Simulation summary

| compound | symmetry | system | functional | result |
|---|---|---|---|---|
| Mg2YNi2 | I4/mmm | - | HSE | atomic volume 18.3 Å³ per atom |
| TiTaCo2Si2 | Amm2, #38 | (010)-plane biaxial strain: -2.4% | r²SCAN | density of states within about 0.2 eV of the Fermi energy 0.704 states/eV per atom; E_strain 5.892 meV atom⁻¹; average in-plane stress (σxx + σyy)/2 (tensile > 0) -3.002 GPa |